## HfN (Fm3̄m, no. 225), Zr in solid solution, chemical-potential range limited by precipitation of the pure elements or by vacancies forming spontaneously, without other compounds as competing phases
optB86b-vdW on r2SCAN geometries results
remark: the same calculation in r2SCAN missed its lab check
equilibrium activation energy of diffusion by Hf vacancies, from its most stable site (Hf-rich): 6.43 eV
equilibrium activation energy of diffusion by Hf vacancies, from its most stable site (N-rich): 4.78 eV

## 4H-SiC (P6₃mc, no. 186), Au interstitial, 4H polytype, charge 0, spin 1/2, about C1 symmetry, nucleus: Si with 4 C at 1.85 to 1.91 Å and 1 Si at 2.45 Å, 2.45 Å from the atom with the most spin
PBEsol on HSE06 geometries results
remark: this charge is never the stable one; the isotropic part lacks core polarization
isotropic ²⁹Si hyperfine coupling a: -23.3 MHz
axial ²⁹Si hyperfine coupling b (A∥ = a + 2b): -0.67 MHz

## rutile SnO₂, pair made of a substitutional Sb impurity at the Sn site and a substitutional In impurity at the Sn site, most stable configuration of each charge state
HSE06 results
remark: the supercell may bias an open shell's anisotropy; not checked against measurements
slope of the formation energy with tensile biaxial strain in the (001) plane (charge +1, Fermi level at the valence band top): -26 meV/%
slope of the formation energy with tensile strain under uniaxial stress along [100] (charge +1, Fermi level at the valence band top): -6 meV/%

## interstitial oxygen close to the interface between Al₂SiO₅ and GaN(0001), 1.3 Å into the GaN from interface 2, the N face, (000-1), of GaN against Al2SiO5, bonded to 4 Ga at charge +2, bonded to 3 Ga at charge -2
HSE06 results
remark: one site in one model; a metastable level; includes a wider rearrangement of the stack; the defect moves or rebonds away from this site; its depth differs with its charge; this method missed its lab check
transition level above valence band of GaN (+2/+1): 1.64 eV
transition level below conduction band of GaN (+2/+1): 1.57 eV
transition level above valence band of amorphous Al2SiO5 (+2/+1): 2.59 eV
transition level below conduction band of amorphous Al2SiO5 (+2/+1): 3.12 eV